DFT results

Q: What does G0W0@r²SCAN (with r²SCAN's spin-orbit coupling added) give for SnCsICl$_2$ (P4/mbm)?
A: The calculated least direct gap by G0W0 with spin-orbit coupling is 1.48 eV and the calculated excess of the least direct gap over the band gap by G0W0 with spin-orbit coupling is 0.00 eV.

Task: estimate the G0W0@r²SCAN (with r²SCAN's spin-orbit coupling added) result for PbHfBr6 (R-3).
Answer: calculated least direct gap by G0W0 with spin-orbit coupling 4.13 eV and calculated excess of the least direct gap over the band gap by G0W0 with spin-orbit coupling 0.28 eV

Task: estimate the G0W0@r²SCAN (with r²SCAN's spin-orbit coupling added) result for AlBaGeH (P3m1).
Answer: calculated least direct gap by G0W0 with spin-orbit coupling 1.71 eV and calculated excess of the least direct gap over the band gap by G0W0 with spin-orbit coupling 0.44 eV

Q: What does G0W0@r²SCAN (with r²SCAN's spin-orbit coupling added) give for NbInF$_6$ (R$\bar{3}$)?
A: The calculated least direct gap by G0W0 with spin-orbit coupling is 5.63 eV and the calculated excess of the least direct gap over the band gap by G0W0 with spin-orbit coupling is 0.00 eV.

Q: What does G0W0@r²SCAN (with r²SCAN's spin-orbit coupling added) give for AuSrSF (Cmme)?
A: The calculated least direct gap by G0W0 with spin-orbit coupling is 2.13 eV and the calculated excess of the least direct gap over the band gap by G0W0 with spin-orbit coupling is 0.08 eV.

Q: What does G0W0@r²SCAN (with r²SCAN's spin-orbit coupling added) give for trigonal NaBiF4 (P3)?
A: The calculated least direct gap by G0W0 with spin-orbit coupling is 7.25 eV and the calculated excess of the least direct gap over the band gap by G0W0 with spin-orbit coupling is 0.35 eV.

Task: estimate the G0W0@r²SCAN (with r²SCAN's spin-orbit coupling added) result for Tl$_5$HP$_2$O$_7$ (P1).
Answer: calculated least direct gap by G0W0 with spin-orbit coupling 4.43 eV and calculated excess of the least direct gap over the band gap by G0W0 with spin-orbit coupling 0.16 eV

Q: What does G0W0@r²SCAN (with r²SCAN's spin-orbit coupling added) give for Si$_2$IBr (P3m1)?
A: The calculated least direct gap by G0W0 with spin-orbit coupling is 1.93 eV and the calculated excess of the least direct gap over the band gap by G0W0 with spin-orbit coupling is 0.00 eV.